Calculated properties

crystal & space group & theory & remark & formation energy [eV per atom] & measured \\
\hline
rock-salt ZrN & - & r²SCAN & - & -1.9 & formation enthalpy -87 kcal/mol (298 K) \\
Y2Li2MgSn & #187 & GGA-PBE & - & -0.3 & - \\
VS2 & #205 & AM05 & doubtful: it includes the strain energy of another functional's geometry & -0.7 & - \\
Ni6Si4P & P21/m & GGA-PBE & - & -0.5 & - \\
GeSc4Te7 & P-3m1 & GGA-PBE & doubtful: it includes the strain energy of another functional's geometry & -1.0 & - \\
Ba2NiSe3O9 & #2 & PBE+U & - & -2.0 & - \\
GdNi7Au2Ag2 & #166 & PBE+U & - & -0.1 & - \\
CaAl2TiO6 & R32 & r²SCAN & - & -3.2 & - \\
Ta3VO10 & #6 & r²SCAN+D3(BJ) & - & -2.9 & - \\
CuAl3 & P4/mmm & r²SCAN & - & -0.1 & - \\
Mg3ZnO4 & #221 & RPBE & - & -2.4 & - \\
Ta2MoVC4 & #12 & MACE-MPA-0 (machine-learned potential) & - & -0.4 & - \\